Task: estimate the GGA-PBE result for HgZnS2 (space group P3m1) (on the lattice of HgZnSe2).
Answer: softest optical mode frequency at q = 0 (negative if unstable) 43.92 cm-1